At the DFT-LDA level, NaAsTe2 [R3m] shows a formation energy of -0.34 eV per atom.
According to DFT (r2SCAN), ordered Sn0.3Si0.7 [I-4m2] has a density of states within about 0.2 eV of the Fermi level of 0.119 states/eV per atom.
According to hybrid DFT (HSE06), MoCdInF6 [P312] (remark: without LO-TO splitting) has a highest zone-center phonon frequency of 492 cm⁻¹.
At the DFT (PBEsol) level, HfZrPdZn [P4mm] shows an elastic constant C13 of 116.8 GPa, an elastic constant C33 of 161.2 GPa, an elastic constant C44 of 49.55 GPa, a Drude plasma energy (mean over directions) of 3.996 eV, a Drude plasma energy (in the basal plane) of 3.962 eV and a Drude plasma energy (along c) of 4.063 eV.